DFT results

compound & system & functional & remark & result \\
\hline
amorphous Si3N4 with 4.3 NH2 and 4.3 NH per nm² & MoCl5 adsorbed on a full inhibitor layer of benzenethiol (bound by PhSH + NH2* → C6H5S* + NH3; 3.4 per nm²), less one molecule per cell,, 1.16 nm² cell & r²SCAN+rVV10 & one patch of a glass that a learned potential made; the slab has a lower form & shortest distance from the molecule's Mo to the surface's N 2.32 Å; height of the precursor's Mo above the undisturbed layer's top heavy atom -0.4 Å; net Bader charge of the adsorbed molecule -0.27 e \\
AlN(0001), with NH2 on three in four of the top Al atoms and NH3 on the rest & MoO2Br2 adsorbed, 1.00 nm² cell & r²SCAN+rVV10 & includes a surface proton's move; the polar slab has an unscreened field & shortest distance from the molecule's Mo to the surface's N 1.81 Å; shortest distance from the molecule's O to the surface's H 1.55 Å; elongation of the molecule's most stretched Mo-Br bond on adsorption 18 %; net Bader charge of the adsorbed molecule -0.77 e \\